Simulation summary

r2SCAN gives Zr9C in P6_3/mmc, #194 a mean atomic volume of 21.7 Å³ per atom.
r2SCAN gives ZrMo2O5 in P1, #1 a mean atomic volume of 11.9 Å³ per atom.
r2SCAN predicts that CoGaGe2 in I4/mmm, #139 has a mean atomic volume of 16.6 Å³ per atom.
r2SCAN gives TaRh3Si in P2/m, #10 a mean atomic volume of 14.1 Å³ per atom.